| formula | system | method | remark | cation–anion polar displacement along the film normal in cation plane 1 [Å] | cation–anion polar displacement along the film normal in cation plane 2 [Å] | cation–anion polar displacement along the film normal in cation plane 3 [Å] | cation–anion polar displacement along the film normal in cation plane 4 [Å] | cation–anion polar displacement along the film normal in cation plane 5 [Å] | cation–anion polar displacement along the film normal in cation plane 6 [Å] |
|---|---|---|---|---|---|---|---|---|---|
| a shorted capacitor of polar (Pca21) ZrO2 (111) between Ru(0001) electrodes | 6 cation planes thick, hcp Ru strained to fit the film, abrupt single-domain model, polarization counted from cubic fluorite, with 1 O added for each outermost cation at its top interface, polarized away from the top interface, planes counted from the interface that the polarization points away from | r2SCAN+rVV10 | not checked against measurements | 0.22 | 0.12 | 0.14 | 0.14 | 0.14 | 0.18 |